Calculations on a H–Mn defect pair (H(i)–Mn(Ga)) in wurtzite GaN in P6_3mc (charge +1, spin 2, about Cs symmetry, nucleus: Ga with 4 N at 1.93 to 1.95 Å, 3.32 Å from the atom with the most spin, mean of 2 alike) with HSE (remark: the isotropic part lacks core polarization) yield a Fermi contact term for ⁶⁹Ga of 17.9 MHz and a b(⁶⁹Ga) (axial hf term, A∥ = a + 2b) of 1.24 MHz.
With PBEsol on HSE06 geometries, we obtain for W substituting for Ga (W(Ga)) in monoclinic Ga2O3 (charge +1, spin 1, on the Ga site with 6 O at a mean 2.00 Å, about C1 symmetry, nucleus: Ga with 4 O at 1.82 to 1.87 Å, 3.36 Å from the atom with the most spin) (remark: the isotropic part lacks core polarization) a Fermi contact term for ⁶⁹Ga of 47.5 MHz and a b(⁶⁹Ga) (axial hf term, A∥ = a + 2b) of 1.72 MHz.